Computed values

r²SCAN with hybrid band edges gives the GaN–a-P0.8Y0.2O2.3 interface (remark: a learned potential made the glass) a hole injection barrier of 1.594 eV.
r²SCAN gives crystalline HfNbC2/a-ZrO2, with 4.5 interfacial O atoms per nm² (remark: a learned potential made the glass; this method failed its lab check) an effective work function of 3.619 eV.
r²SCAN+rVV10 predicts that Ga(010) on LaScO3(100) (orthorhombic perovskite structure) has an interfacial distance of 1.77 Å.
r²SCAN with hybrid band edges gives the InP–a-Be2Ga2O5 interface (remark: a learned potential made the glass; this method failed its lab check) an electron injection barrier of 1.495 eV and a hole injection barrier of 3.135 eV.